- RuF4 + O channel of gas-phase RuOF4 dissociation: B2GP-PLYP-D3(BJ)//ωB97X-D3(BJ) (remark: not checked against measurements) bond dissociation energy at 0 K 3.94 eV
- Al termination of CsCl-type NiAl(100) with atomic Ti adsorbed at a coverage of one atom per cell, surface cell area 131 Å²: r2SCAN + Boltzmann transport (remark: this method missed its lab check on pure metals) diffuseness 1 - p of electron scattering (share of drift momentum lost, 0 if specular) 0.335, added resistivity times thickness per surface of a thick film 3.81 μΩ cm nm, diffuse-scattering cross-section per defect 41.0 Å², rise in resistivity times thickness over the clean surface's, scaled to one defect per nm² 4.66 μΩ cm nm
- low-density amorphous structure of InGaZnO4 at 4.75 grams per cubic centimetre, In atom (neighbours O at 2.08, 2.09 and 2.16 Å; nearest metal Ga at 3.32 Å; 2.11 Å from the defect) with the most spin in its sphere at an O vacancy (charge +1; the missing O was bonded to 2 In and 1 Zn; nearest metals In at 2.1 Å, Zn at 2.5 Å, In at 2.5 Å, Ga at 3.1 Å and Ga at 3.6 Å): HSE06 on r2SCAN geometries (remark: a learned potential made the glass; this form is never the stable one in HSE06) net s spin on the atom (in its PAW sphere) 0.190 electrons, net p spin on the atom (in its PAW sphere) 0.087 electrons, net d spin on the atom (in its PAW sphere) 0.004 electrons
- TiN(111) capped by 1 ML O in the next-layer N positions, with one in three O bearing H, reaction OH* + AcOH → OAc* + H2O (AcOH = acetic acid), lateral cell area: 0.93 nm²: rev-vdW-DF2//r2SCAN+rVV10 (remark: not checked against measurements) reaction energy (from the separated reactants to the adsorbed products) -0.55 eV, reaction energy (from the separated reactants to the separated products) 0.19 eV, desorption energy of the gaseous product 0.74 eV
- clean Si(001)-2×1, with its top three layers of Ge, reaction Si2H6(g) → SiH3* + SiH3* (dissociative adsorption; the two halves go to the two atoms of one dimer) at whichever two nearby dimer atoms give the lowest path (bare Ge and bare Ge), 2.36 nm² cell: transition-state theory on r2SCAN+rVV10 (remark: this method missed its lab check on barriers) log10 of the rate constant of crossing the barrier in s⁻¹ (from the adsorbed state, 800 °C) 7.6, log10 of the rate constant of crossing the barrier in s⁻¹ (from the adsorbed state, 1000 °C) 8.3
- Zn-Nb co-doped wurtzite GaN with 8.33% Zn and 4.17% Nb on the cation sites, stress-free, single Ga42Zn4Nb2N48 special quasirandom structure, lowest-barrier path found without constraints for polarization reversal in 48 formula units: HSE06 on r2SCAN+rVV10 geometries calculated band gap (at the transition state) 2.96 eV
- methylated a-SiO2 representing SiOCH, with surface densities of 2.8 nm⁻² for Si-CH3 and 1.4 nm⁻² for OH, RuO4 adsorbed on a full inhibitor layer of pivalic acid (bound by tBuCOOH + OH* → C5H9O2* + H2O; 0.7 per nm²), lateral cell area: 1.45 nm²: rev-vdW-DF2//r2SCAN+rVV10 (remark: not checked against measurements; one patch of a glass that a learned potential made; the slab may have a lower form) molecular adsorption energy (negative if bound) -0.46 eV
- *Al(CH3)Cl2 → *Al(CH3)Cl + *Cl over Mo(110): harmonic transition-state theory on optB88-vdW//rev-vdW-DF2 (remark: the same calculation in rev-vdW-DF2 missed its lab check on barriers; a pose with a barely broken bond is lower; no saddle, as the path falls straight to the products; a reactant or product has no intact minimum; further bonds break past the saddle) log10 of the backward rate constant in s⁻¹ (300 °C, per site at unit coverages) 12.8
- the reaction MoF6* → MoF5* + F* on Si-terminated Mo3Si(110): rev-vdW-DF2 (remark: this method puts whole depositions too far uphill) reaction energy (each species adsorbed separately) -1.30 eV
- ZrN in Fm-3m: PBEsol on rescaled r2SCAN geometries (remark: not checked against measurements) bulk ballistic conductance per area at 300 K (along [111]) 1.18 ×10¹⁵ S/m²
- 5-layer stack of MoS2 in AbA BcB CaC BcB CaC stacking, stacking order: bottom → top, anions: uppercase: r2SCAN+rVV10 (remark: not checked against measurements) conduction band minimum relative to the vacuum above (at K) -4.494 eV, share of the conduction band minimum on layer 1 from the bottom 100 %, share of the conduction band minimum on layer 2 from the bottom 0.00 %, share of the conduction band minimum on layer 3 from the bottom 0.00 %, share of the conduction band minimum on layer 4 from the bottom 0.00 %, share of the conduction band minimum on layer 5 from the bottom 0.00 %
- clean Si(111)-2×2 with adatoms, reaction H2O(g) → OH* + H* (dissociative adsorption; OH goes to the Si adatom and H to the Si rest atom) at an adatom and the nearest rest atom (bare Si and bare Si), 1.54 nm² cell: HSE06-D3(BJ)//r2SCAN+rVV10 (remark: r2SCAN+rVV10 missed its lab check on barriers) activation barrier (from the adsorbed state) 0.19 eV, transition-state energy (relative to the separated reactants) -0.19 eV, reverse barrier 2.33 eV
- IrO(hfac)* on Ir(211), hfac: hexafluoroacetylacetonate: r2SCAN+rVV10//rev-vdW-DF2 (remark: the same calculation in rev-vdW-DF2 missed its lab check) formation energy (against Ir(s), H2O(g), CH4(g), HF(g) and H2(g)) 8.95 eV
- initially bare Ru(0001), then modified (added H: 5.3 per nm²), recoil ejection of H from the surface, kick along the outward normal to the H atom, which has 3 H-Ru bonds to the surface and is outermost, 0.76 nm² cell at 0 K: r²SCAN mean length of its H-Ru bonds to the surface (before the kick) 1.90 Å, Bader charge of the kicked H (before the kick) -0.25 e, mean Bader charge of the Ru bonded to it (before the kick) 0.09 e
- monoclinic HfO2 in P21/c, vacancy of O next to interstitial H, charge -2, spin 1/2, on the O site with 4 Hf at a mean 2.20 Å, about C1 symmetry: DD-PBE0 on HSE06 geometries net spin on all the H atoms 0.01 electrons, net spin on all the Hf atoms 0.69 electrons, net spin on all the O atoms 0.29 electrons
- an isolated pair of neutral Sr and I atoms, lowest electronic state found: scalar-relativistic r2SCAN energy of the next electron configuration found above the lowest (1.1 Å apart) 0.01 eV, energy of the next electron configuration found above the lowest (1.2 Å apart) 0.86 eV, energy of the next electron configuration found above the lowest (1.3 Å apart) 0.94 eV, energy of the next electron configuration found above the lowest (1.4 Å apart) 0.15 eV, energy of the next electron configuration found above the lowest (1.5 Å apart) 0.32 eV, energy of the next electron configuration found above the lowest (1.6 Å apart) 0.36 eV